Computed values

acetylacetone (Hacac) adsorbed on the Mo(321) surface, Hacac: acetylacetone (enol) by optB88-vdW//rev-vdW-DF2 (remark: the same calculation in rev-vdW-DF2 missed its lab check) => adsorption energy ΔE$_{ads}$ (exothermic negative) -2.92 eV, formation energy relative to CH$_4$(g), H$_2$O(g) and H$_2$(g) 2.31 eV